Simulation summary

orthorhombic Ga5Ir2Ca (space group No. 71) was studied in r2SCAN meta-GGA, where its formation energy per atom equals -0.53 eV atom⁻¹.
hexagonal Ga3Mo2Hf3 (space group No. 193) was studied in r2SCAN meta-GGA, where its formation energy per atom equals -0.48 eV atom⁻¹.
Within r²SCAN+rVV10, FrPt2Te3 (space group R-3m) is found to have a formation energy per atom of -0.67 eV atom⁻¹.
Within r2SCAN meta-GGA, cubic ordered Hf0.75Ti0.25C (space group No. 221) is found to have a formation energy per atom of -1.01 eV atom⁻¹.
triclinic Sn5Mn3Cl16 (space group No. 1) was studied in r²SCAN+U+rVV10, where its formation energy per atom equals -1.26 eV atom⁻¹.
monoclinic Hf2CrK2S6 (space group No. 12) was studied in r2SCAN meta-GGA, where its formation energy per atom equals -1.63 eV atom⁻¹.
Within r2SCAN meta-GGA, ZnTiO3 (space group P-1) is found to have a formation energy per atom of -2.53 eV atom⁻¹. In experiments on ZnTiO3 (R-3), the formation enthalpy is -309.1 kcal/mol (298 K).
Within r²SCAN+rVV10, orthorhombic VCuCs2Se4 (space group No. 70) is found to have a formation energy per atom of -1.10 eV atom⁻¹.
CrV16O41 (space group Pmm2) was studied in r²SCAN+U+rVV10, where its formation energy per atom equals -2.23 eV atom⁻¹.
hexagonal Al3Zr5C (space group No. 193) was studied in r2SCAN meta-GGA, where its formation energy per atom equals -0.57 eV atom⁻¹.
Within r2SCAN meta-GGA, Sc6GeTe2Se3 (space group C2/m) is found to have a formation energy per atom of -1.53 eV atom⁻¹.
Within r2SCAN meta-GGA, orthorhombic Y6Si2Bi (space group No. 71) is found to have a formation energy per atom of -0.66 eV atom⁻¹.
Within r2SCAN meta-GGA, orthorhombic Al6Cu6Ca (space group No. 71) is found to have a formation energy per atom of -0.31 eV atom⁻¹.
Within r2SCAN meta-GGA, YNi3Ga2 (space group P6/mmm) is found to have a formation energy per atom of -0.56 eV atom⁻¹.
Within r²SCAN+U, trigonal NiAg2O3 (space group No. 164) is found to have a formation energy per atom of -0.46 eV atom⁻¹.
Within r2SCAN meta-GGA, TaWIr2 (space group P4/mmm) is found to have a formation energy per atom of -0.47 eV atom⁻¹.
Within r²SCAN+rVV10, monoclinic SnPbH2Cl8 (space group No. 12) is found to have a formation energy per atom of -1.05 eV atom⁻¹.
Within r2SCAN meta-GGA, monoclinic RhTlLi2F6 (space group No. 15) is found to have a formation energy per atom of -2.38 eV atom⁻¹.
Th2Zn17-type Sm2Fe15Al2 (space group R-3m) was studied in r2SCAN meta-GGA, where its formation energy per atom equals -0.02 eV atom⁻¹.
KLiZnP2O7 (space group Pmc21) was studied in r2SCAN meta-GGA, where its formation energy per atom equals -2.39 eV atom⁻¹.
Within r2SCAN meta-GGA, monoclinic NpBa2Rb2O6 (space group No. 12) is found to have a formation energy per atom of -2.73 eV atom⁻¹.
Ba2AlGe3 (space group Pmm2) was studied in r2SCAN meta-GGA, where its formation energy per atom equals -0.55 eV atom⁻¹.
Ba2AuN2 (space group C2/c) was studied in r2SCAN meta-GGA, where its formation energy per atom equals -0.69 eV atom⁻¹.
Within r2SCAN meta-GGA, orthorhombic Y7Te (space group No. 63) is found to have a formation energy per atom of -0.38 eV atom⁻¹.